Simulation summary

Calculations on La2Pd4AgAs3 (space group P-4m2) with r2SCAN meta-GGA yield a density of states at the Fermi energy of 0.38 per eV per atom.

With r2SCAN meta-GGA, we obtain for Si3Y2 (space group Cmcm) a density of states at the Fermi energy of 0.36 per eV per atom.

With r2SCAN meta-GGA, we obtain for Sc2HfAl3 (space group Imma) a density of states at the Fermi energy of 0.66 per eV per atom.

Calculations on TaTe3V (space group C2/m) with r2SCAN+rVV10 yield a density of states at the Fermi energy of 0.13 per eV per atom.

Calculations on Al3AuHf2 (space group R-3m) with r2SCAN meta-GGA yield a density of states at the Fermi energy of 0.44 per eV per atom.

With r2SCAN meta-GGA, we obtain for HfMgPt2 (space group P4/mmm) a density of states at the Fermi energy of 0.45 per eV per atom.

Calculations on La5Mg8Si8 (space group C2/m) with r2SCAN meta-GGA yield a density of states at the Fermi energy of 0.25 per eV per atom.

Calculations on K2Se6UZr2 (space group C2/m) with r2SCAN+rVV10 yield a density of states at the Fermi energy of 0.35 per eV per atom.